Simulation summary

r²SCAN run on B3 AlAs, Cr on the Al site finished: nearest-neighbour distance d_NN of Cr (neighbour: As), charge +1 = 2.44 Å, distance of the Cr atom from the lattice site, charge +1 = 0.07 Å, nearest-neighbour distance d_NN of Cr (neighbour: As), charge 0 = 2.46 Å, distance of the Cr atom from the lattice site, charge 0 = 0.06 Å, nearest-neighbour distance d_NN of Cr (neighbour: As), charge -1 = 2.48 Å, distance of the Cr atom from the lattice site, charge -1 = 0.01 Å
r²SCAN+rVV10 run on monoclinic As₂Te₃, Cr at an interstitial site (remark: this charge state isn't settled) finished: nearest-neighbour distance d_NN of Cr (neighbour: As), charge +3 = 2.60 Å, nearest-neighbour distance d_NN of Cr (neighbour: Te), charge +2 = 2.78 Å, nearest-neighbour distance d_NN of Cr (neighbour: As), charge -1 = 2.53 Å